DFT results

compound, space group, method, result
SrMg5Cu2, "Immm, No. 71", DFT-r2SCAN, partial DOS of Sr 4d states at EF per eV and Sr atom 1.04; partial DOS of Cu 3d states at EF per eV and Cu atom 0.057
YNi6Ga4, "P-6m2, No. 187", DFT-r2SCAN, partial DOS of Y 4d states at EF per eV and Y atom 0.69; partial DOS of Ni 3d states at EF per eV and Ni atom 0.67; partial DOS of Ga 4s states at EF per eV and Ga atom 0.053; partial DOS of Ga 4p states at EF per eV and Ga atom 0.38